Calculated properties

1. matlockite-type BaFI(100) slab, t_film = 11.5 Å: BLYP E_vac − E_CBM 1.32 eV
2. AuAg₅Zn₆(010) slab [No. 65], t_film = 6.6 Å: DFT (PBEsol) surface energy 1.07 J/m2